First-principles data

MoCl4 adsorbed on Si-terminated Mo3Si(110) precovered with 14.8 H per nm², 1.35 nm² cell | RPBE//rev-vdW-DF2 (remark: the same calculation in rev-vdW-DF2 missed its lab check on clean surfaces; an adsorbed state may be short-lived) | E_ads (negative if bound): -1.02 eV
SiH3N(CH3)2 adsorbed on Si-terminated MnP-type RhSi(011) (axes b < a < c) precovered with 3.8 PF3 per nm², slab area 1.58 × 10⁻¹⁴ cm² per cell | RPBE//rev-vdW-DF2 (remark: the same calculation in rev-vdW-DF2 missed its lab check on clean surfaces; the layer rearranges into a higher form than its reference, and a lower one may exist; an adsorbed state may be short-lived; it may split as it lands) | E_ads (negative if bound): 0.99 eV | adsorption energy relative to that on the clean surface (positive = destabilized): 1.60 eV
SiH4 adsorbed on silicon-terminated PtSi(011) (lattice axes b < a < c) with a precoverage of 5.1 F per nm², slab area 1.58 × 10⁻¹⁴ cm² per cell | optB88-vdW//rev-vdW-DF2 (remark: the same calculation in rev-vdW-DF2 missed its lab check on clean surfaces; it may split as it lands) | E_ads (negative if bound): -0.30 eV | adsorption energy relative to that on the clean surface (positive = destabilized): -0.02 eV
HNMe2 adsorbed on Pt(111), with a quarter layer of O in fcc hollows (2×2), intact molecule, surface coverage 0.94 nm^-2 | rev-vdW-DF2 (remark: not checked against measurements) | adsorption energy E_ads (negative = exothermic): -1.37 eV
chd adsorbed on Mo(110) precovered with 5.3 Br per nm², 1.12 nm² cell, chd: 1,3-cyclohexadiene | optB88-vdW//rev-vdW-DF2 (remark: the same calculation in rev-vdW-DF2 missed its lab check on clean surfaces; the layer rearranges into a higher form than its reference, and a lower one may exist) | E_ads (negative if bound): -1.25 eV | adsorption energy relative to that on the clean surface (positive = destabilized): 1.19 eV
Ta(NMe2)5 adsorbed on hydroxylated wurtzite ZnO(10-10), with 3.0 terminal OH, 3.0 bridging OH and 3.0 H2O per nm², coverage 0.75 per nm², intact | r²SCAN+rVV10 (remark: not checked against measurements; the gap nearly closes, so it's sensitive to the cell and method; at best metastable, as a reacted form is lower in r2SCAN+rVV10) | adsorption energy E_ads (negative = exothermic): -1.10 eV
SiH2I2 on Si-terminated NiSi2(111) with 15.6 preadsorbed Si atoms per nm², slab area 1.15 × 10⁻¹⁴ cm² per cell | rev-vdW-DF2 (remark: this method missed its lab check on clean surfaces) | E_ads (negative if bound): -0.49 eV | adsorption energy relative to that on the clean surface (positive = destabilized): 0.05 eV
freestanding WSe2 monolayer with adsorbed Si2Cl6, intact molecule, surface coverage 0.66 nm^-2 | HSE06-D3//r²SCAN+rVV10 (remark: not checked against measurements) | adsorption energy E_ads (negative = exothermic): -0.88 eV
O2 adsorbed on Rh(111) precovered with 2.5 Me-amd per nm², 1.57 nm² cell, Me-amd: N,N'-dimethylacetamidinate | optB88-vdW//rev-vdW-DF2 (remark: the same calculation in rev-vdW-DF2 missed its lab check on clean surfaces) | E_ads (negative if bound): -2.06 eV
Si2Cl6 on Si-terminated tetragonal MoSi2(112) with 16.9 preadsorbed Si atoms/nm², slab area 1.24 × 10⁻¹⁴ cm² per cell | r²SCAN+rVV10//rev-vdW-DF2 (remark: the same calculation in rev-vdW-DF2 missed its lab check on clean surfaces; the surface itself rearranges; the layer rearranges into a lower form than its reference; the layer has a lower arrangement that the search missed) | E_ads (negative if bound): -0.68 eV | adsorption energy relative to that on the clean surface (positive = destabilized): -0.08 eV
ZrCl4 adsorbed on α-Al2O3(1-102) fluorinated to 8.2 terminal (μ1) F and 8.2 bridging F per nm², intact molecule, surface coverage 0.82 nm^-2 | r²SCAN+rVV10 (remark: not checked against measurements; partly dissociated, with a bond stretched by over 18%; the surface is metastable, as it has a lower form; a bond of the surface opens) | adsorption energy E_ads (negative = exothermic): -1.92 eV
GaEt3 adsorbed on chlorinated rutile TiO2(110), with 2.6 terminal Cl and 2.6 bridging Cl per nm², intact molecule, surface coverage 0.87 nm^-2 | HSE06-D3//r²SCAN+rVV10 (remark: not checked against measurements; depends on the slab's thickness; at best metastable, as a reacted form is lower in r2SCAN+rVV10) | adsorption energy E_ads (negative = exothermic): -1.42 eV
adsorbed IrF6 on Ir(211) with preadsorbed CH3 at 6.4 per nm², slab area 1.09 × 10⁻¹⁴ cm² per cell | optB88-vdW//rev-vdW-DF2 (remark: the same calculation in rev-vdW-DF2 missed its lab check on clean surfaces) | E_ads (negative if bound): -2.72 eV
WCl5 on clean InP(110), intact molecule, surface coverage 0.68 nm^-2 | HSE06-D3//r²SCAN+rVV10 (remark: the same calculation in r2SCAN+rVV10 missed its lab check) | adsorption energy E_ads (negative = exothermic): -2.44 eV
CH3F adsorbed on Ti5Si3(0001) exposing both Si and Ti atoms | r²SCAN+rVV10//rev-vdW-DF2 (remark: the same calculation in rev-vdW-DF2 missed its lab check; run without spin, with rev-vdW-DF2's change with spin added; the program warned about an electronic state) | E_ads (negative if bound): -0.69 eV | formation energy taking CH4(g), HF(g) and H2(g) as reference states: 0.51 eV
CH4 on clean GaSb(110), intact molecule, surface coverage 0.63 nm^-2 | ωB97M-V//r²SCAN+rVV10 (remark: the same calculation in r2SCAN+rVV10 missed its lab check) | adsorption energy E_ads (negative = exothermic): -0.22 eV
InMe3 adsorbed on hydroxylated monoclinic ZrO2(001), with 7.5 bridging OH per nm², intact molecule, surface coverage 0.93 nm^-2 | rev-vdW-DF2//r²SCAN+rVV10 (remark: not checked against measurements) | adsorption energy E_ads (negative = exothermic): -0.88 eV
EtSH adsorbed on α-quartz SiO2(10-10) with 7.6 vicinal silanols per nm², intact molecule, surface coverage 0.76 nm^-2 | HSE06-D3//r²SCAN+rVV10 (remark: the same calculation in r2SCAN+rVV10 missed its lab check) | adsorption energy E_ads (negative = exothermic): -0.53 eV
CO on O-precovered (12.3 O/nm²) Ru/Si-terminated CsCl-type RuSi(110), slab area 0.97 × 10⁻¹⁴ cm² per cell | r²SCAN+rVV10//rev-vdW-DF2 (remark: the same calculation in rev-vdW-DF2 missed its lab check on clean surfaces; the surface itself rearranges; the layer rearranges into a lower form than its reference; the search may have missed a lower arrangement of the layer; may include a further rebuilding of the surface) | E_ads (negative if bound): -0.95 eV | adsorption energy relative to that on the clean surface (positive = destabilized): 0.92 eV
SiHCl3 on CoSi2(111), Si termination, precovered with 4.0 (Cp) per nm², slab area 1.49 × 10⁻¹⁴ cm² per cell | rev-vdW-DF2 (remark: this method missed its lab check on clean surfaces; the layer has a lower arrangement that the search missed) | E_ads (negative if bound): -0.44 eV
Co(iPr-dad)2 adsorbed on Co/Si-terminated CoSi(100) precovered with 14.1 Si per nm², 1.56 nm² cell, iPr-dad: 1,4-diisopropyl-1,4-diazabutadiene | optB88-vdW//rev-vdW-DF2 (remark: the same calculation in rev-vdW-DF2 missed its lab check on clean surfaces; the surface itself rearranges) | E_ads (negative if bound): -2.04 eV | adsorption energy relative to that on the clean surface (positive = destabilized): 0.25 eV
AlH(CH3)2 adsorbed on Al-terminated Al3Ti(110) precovered with 8.6 CH3 per nm², 1.4 nm² cell | r²SCAN+rVV10//rev-vdW-DF2 (remark: the same calculation in rev-vdW-DF2 missed its lab check on clean surfaces; an adsorbed state may be short-lived; the layer has a lower arrangement that the search missed; the layer is metastable) | E_ads (negative if bound): -0.57 eV
Al(CH3CH(CH2)CH3)Cl2 adsorbed on the Al-terminated (110) surface of D0₂₃ ZrAl3 | RPBE//rev-vdW-DF2 (remark: the same calculation in rev-vdW-DF2 missed its lab check) | E_ads (negative if bound): -0.94 eV | energy of formation from Al(s), CH4(g), HCl(g) and H2(g): 0.12 eV
Sn(NMe2)4 adsorbed on θ-TaN(0001), with a full layer of NH in the places of the next N, intact molecule, surface coverage 1.12 nm^-2 | rev-vdW-DF2 (remark: not checked against measurements; an idealized termination) | adsorption energy E_ads (negative = exothermic): -0.77 eV